We ran r²SCAN ΔSCF on Cd on Hf's site in monoclinic HfO2 (P21/c) (charge -2, atom: Hf with 7 O at 1.95 to 2.30 Å, 3.9 Å from the defect) (remark: such values missed their lab check, which had only other elements; the frozen core may make Hf's shifts 10 to 20% too large) and found that its Hf 4f binding energy shift with respect to the pristine bulk is -0.58 eV, its Hf 4f BE shift due to initial-state effects, relative to the perfect lattice is -0.58 eV and its final-state relaxation contribution to the Hf 4f BE shift from the perfect-lattice value is 0.00 eV.